Computed values

crystal & system & functional & remark & Rice-Wang embrittlement energy per solute atom, signed negative for embrittlers and positive for cohesion enhancers, solute at its lowest-energy site on either fracture surface [eV] & ΔW$_{sep}$ (solute at its lowest-energy fracture-surface site) [J m⁻²] \\
\hline
S at the Σ3 (110) twist grain boundary in bcc Mo & one solute atom per 0.84 nm² & r2SCAN meta-GGA & only its sign was checked against measurements & -3.99 & -0.76 \\